First-principles data

Within rVV10, a 2D sheet of Mg2Al2S3Te2 (P-3m1) (1 layer) is found to have a formation energy of -1.1 eV per atom. Within PET-OMat-S (machine-learned potential), Cd3HgSe2S2 (Amm2) is found to have a formation energy of -0.5 eV per atom. Zr6C3N2 (C2/m) was studied in GGA-PBEsol, where its formation energy equals -1.3 eV per atom. Within GGA-PBEsol, Ru2PtAl3 (Cmmm) is found to have a formation energy of -0.9 eV per atom.